| Compound | Symmetry | Functional | Remark | Average DOS within approximately ±0.2 eV of the Fermi level [states/eV per atom] | Average Fermi velocity [10⁵ m/s] |
|---|---|---|---|---|---|
| BiSn | Fm-3m | PBE+D3(BJ) | doubtful: the k-mesh, or the interpolation on it, may be too coarse | 0.564 | 13.00 |